r²SCAN run on C15 ZrZn2 [Fd-3m] finished: near-Fermi-level density of states (DOS, window half-width ≈ 0.2 eV) = 1.242 states/eV per atom
GGA-PBEsol run on NbP [P-6m2] finished: near-Fermi-level density of states (DOS, window half-width ≈ 0.2 eV) = 0.252 states/eV per atom, ⟨v_F⟩ = 3.135 10⁵ m/s
BLYP run on cubic perovskite SrNbO3 [Pm-3m] finished: near-Fermi-level density of states (DOS, window half-width ≈ 0.2 eV) = 0.266 states/eV per atom
GFN1-xTB (tight binding) run on NbPt2Se6 [P-3m1], sheared by +1.8% between the [1-100] and [0001] axes finished: near-Fermi-level density of states (DOS, window half-width ≈ 0.2 eV) = 1.035 states/eV per atom, elastic strain energy = -13.98 meV/atom, τ_shear = -1.035 GPa
r²SCAN run on CrSe2, nanosheet finished: near-Fermi-level density of states (DOS, window half-width ≈ 0.2 eV) = 0.598 states/eV per atom, electron spin polarization in an energy window around E_F = 72.21 %, maximum local spin moment = 2.620 μB
optB86b-vdW run on NiCu2Al [P2/m], under biaxial strain of -0.5% in the (001) plane finished: near-Fermi-level density of states (DOS, window half-width ≈ 0.2 eV) = 0.437 states/eV per atom, ⟨v_F⟩ = 5.494 10⁵ m/s
PBE+D3(BJ) run on Ga2NP [P3m1], at 5 GPa finished: near-Fermi-level density of states (DOS, window half-width ≈ 0.2 eV) = 0.077 states/eV per atom
WC run on Mg2CrB6 [P6/mmm] (remark: doubtful) finished: near-Fermi-level density of states (DOS, window half-width ≈ 0.2 eV) = 0.388 states/eV per atom
r²SCAN run on rock-salt SnAs finished: near-Fermi-level density of states (DOS, window half-width ≈ 0.2 eV) = 0.301 states/eV per atom, ⟨v_F⟩ = 15.36 10⁵ m/s
revPBE run on RuScAl2O6 [R3] finished: near-Fermi-level density of states (DOS, window half-width ≈ 0.2 eV) = 0.551 states/eV per atom, electron spin polarization in an energy window around E_F = -99.81 %, maximum local spin moment = 0.813 μB
r²SCAN run on ordered CoGa0.5Al0.5 [P4/mmm], under biaxial strain of +0.8% in the (100) plane finished: near-Fermi-level density of states (DOS, window half-width ≈ 0.2 eV) = 0.474 states/eV per atom, ⟨v_F⟩ = 2.513 10⁵ m/s
GGA-PBE run on hcp Ru [P63/mmc] finished: near-Fermi-level density of states (DOS, window half-width ≈ 0.2 eV) = 0.845 states/eV per atom